{"formula": "thermal ALD of Rh on Rh(111) from Rh(hfac)(CO)2, then NH3", "case": "doses: 10 Pa for 2 s then 100 Pa for 10 s, with 5 s purges, hfac: hexafluoroacetylacetonate", "xc": "a mean-field microkinetic model on r2SCAN+rVV10//rev-vdW-DF2 (worse than guessing on published processes)", "remark": "this model missed its lab check; the model has no sink for the precursor's carbon, so any that stays limits growth; the slab's lower magnetic state isn't used; no growth of Rh, with solid C favoured; that may be false, as this functional puts deposition too far uphill", "net growth per cycle of rhodium at a deposition temperature of 100 °C [atoms/nm²]": 0.00}